Calculated properties

Crystal & Symmetry & System & Method & Remark & Result \\
\hline
zinc-blende InP & F$\bar{4}$3m & O dopant on a P site next to interstitial H, charge +2, atom: P with 4 In at 2.51 to 2.61 Å, 2.9 Å from the defect & PBEsol ΔSCF on r²SCAN geometries & such values missed their lab check, which had only other elements; one k-point can split like atoms by about 0.3 eV & P 2p BE shift vs. pristine crystal 0.58 eV \\
alpha-quartz SiO$_{2}$ & - & P dopant on an O site, charge -1, atom: P with 2 Si at 2.09 to 2.10 Å, part of the defect & r²SCAN ΔSCF & such values missed their lab check, which had only other elements & P 2p core-level shift with respect to P_Si in the +1 charge state -10.75 eV; initial-state component of the P 2p XPS chemical shift, referenced to phosphorus substituting for silicon in the +1 charge state -9.62 eV; final-state screening term in ΔE$_{B}$(P 2p) relative to P_Si(q = +1) -1.13 eV \\
4H-SiC & P6$_{3}$mc & O dopant on a C site next to a P dopant on a C site, 4H polytype, charge +1, on the C site with 4 Si at 1.89 Å, atom: P with 4 Si at 2.16 to 2.24 Å, part of the defect & PBEsol ΔSCF on r²SCAN geometries & such values missed their lab check, which had only other elements & P 2p core-level shift with respect to P_Si in the +1 charge state -2.82 eV \\
zinc-blende GaP & - & N dopant on a P site, charge 0, atom: P with 4 Ga at 2.36 Å, 5.4 Å from the defect & r²SCAN ΔSCF & such values missed their lab check, which had only other elements & P 2p BE shift vs. pristine crystal -0.04 eV; initial-state P 2p binding-energy shift with respect to the pristine crystal -0.04 eV; ΔE$_{B}$(P 2p) due to final-state effects (vs. the pristine host) 0.00 eV \\
wurtzite GaN & P6$_{3}$mc & F dopant on a N site next to a P dopant on a N site, charge +2, atom: P with 4 Ga at 2.18 to 2.23 Å, part of the defect & PBEsol ΔSCF on r²SCAN geometries & such values missed their lab check, which had only other elements & P 2p core-level shift with respect to P_Ga in the +2 charge state -4.76 eV \\